First-principles data

## GaAlHf<sub>6</sub>P (#174)
MACE-MPA-0 (machine-learned potential) results
ΔE<sub>f</sub>: -0.59 eV atom⁻¹

## AlYCl<sub>6</sub> (#5), (001) plane strained biaxially by -1%
HSE06+BSE results
binding energy of the lowest zero-momentum exciton: 1.403 eV
photon energy of the first optically allowed exciton resonance: 4.800 eV
n at 589 nm including e–h interaction: 1.896

## CoIrSc<sub>2</sub> (#123), P4/mmm ordering, 67% unlike pairs
optPBE-vdW results
net magnetic moment μ: 0.06 Bohr magnetons per atom

## Mn<sub>5</sub>B<sub>3</sub> (#140)
MACE-MPA-0 (machine-learned potential) results
ΔE<sub>f</sub>: -0.47 eV atom⁻¹